Calculated properties

Crystal & Space group & System & Method & Result \\
\hline
full-Heusler MnRh₂Sb & Fm-3m, no. 225 & - & r2SCAN & enthalpy of formation -0.47 eV per atom \\
As1 Ga1 In5 P1 Sb4 & Cm, no. 8 & ε_[100] = +1%, uniaxial & PBEsol & cell volume per atom 30.9 Å³/atom \\